Calculated properties

MgAu3 (P63/mmc) | DFT-r2SCAN | absorption cross section per particle volume (C_abs/V) for a small sphere immersed in water, 400 to 700 nm: 26 μm²/μm³ | absorption cross section per particle volume (C_abs/V) for a small sphere immersed in water, 700 to 1350 nm: 1.4 μm²/μm³
MgPd2Ag (P4/mmm) | DFT-r2SCAN | absorption cross section per particle volume (C_abs/V) for a small sphere immersed in water, 400 to 700 nm: 20 μm²/μm³ | absorption cross section per particle volume (C_abs/V) for a small sphere immersed in water, 700 to 1350 nm: 7.4 μm²/μm³
PdGa12Al6 (R-3) | DFT-r2SCAN | absorption cross section per particle volume (C_abs/V) for a small sphere immersed in water, 400 to 700 nm: 6.7 μm²/μm³ | absorption cross section per particle volume (C_abs/V) for a small sphere immersed in water, 700 to 1350 nm: 1.8 μm²/μm³
Cs3Tl2Br5Cl2 (I4/mmm) | r2SCAN+rVV10 | absorption cross section per particle volume (C_abs/V) for a small sphere immersed in water, 400 to 700 nm: 6.5 μm²/μm³ | absorption cross section per particle volume (C_abs/V) for a small sphere immersed in water, 700 to 1350 nm: 18 μm²/μm³
Cu12Au3Zn (P4/mmm) | DFT-r2SCAN | absorption cross section per particle volume (C_abs/V) for a small sphere immersed in water, 400 to 700 nm: 29 μm²/μm³ | absorption cross section per particle volume (C_abs/V) for a small sphere immersed in water, 700 to 1350 nm: 1.1 μm²/μm³
YIrAl5 (P4/mmm) | DFT-r2SCAN | absorption cross section per particle volume (C_abs/V) for a small sphere immersed in water, 400 to 700 nm: 17 μm²/μm³ | absorption cross section per particle volume (C_abs/V) for a small sphere immersed in water, 700 to 1350 nm: 5.9 μm²/μm³
Mg2Rh4GaSn (P4/mmm) | DFT-r2SCAN | absorption cross section per particle volume (C_abs/V) for a small sphere immersed in water, 400 to 700 nm: 18 μm²/μm³ | absorption cross section per particle volume (C_abs/V) for a small sphere immersed in water, 700 to 1350 nm: 5.7 μm²/μm³
Nb3CP (Cmcm) | DFT-r2SCAN | absorption cross section per particle volume (C_abs/V) for a small sphere immersed in water, 400 to 700 nm: 14 μm²/μm³ | absorption cross section per particle volume (C_abs/V) for a small sphere immersed in water, 700 to 1350 nm: 5.0 μm²/μm³
La4IrSn2 (C2/m) | DFT-r2SCAN | absorption cross section per particle volume (C_abs/V) for a small sphere immersed in water, 400 to 700 nm: 15 μm²/μm³ | absorption cross section per particle volume (C_abs/V) for a small sphere immersed in water, 700 to 1350 nm: 5.1 μm²/μm³
Mg8Cu2Au (C2/m) | DFT-r2SCAN | absorption cross section per particle volume (C_abs/V) for a small sphere immersed in water, 400 to 700 nm: 10 μm²/μm³ | absorption cross section per particle volume (C_abs/V) for a small sphere immersed in water, 700 to 1350 nm: 2.6 μm²/μm³
La2HgC2 (C2/c) | DFT-r2SCAN | absorption cross section per particle volume (C_abs/V) for a small sphere immersed in water, 400 to 700 nm: 35 μm²/μm³ | absorption cross section per particle volume (C_abs/V) for a small sphere immersed in water, 700 to 1350 nm: 6.6 μm²/μm³
LaAg4 (I4/mmm) | DFT-r2SCAN | absorption cross section per particle volume (C_abs/V) for a small sphere immersed in water, 400 to 700 nm: 36 μm²/μm³ | absorption cross section per particle volume (C_abs/V) for a small sphere immersed in water, 700 to 1350 nm: 5.1 μm²/μm³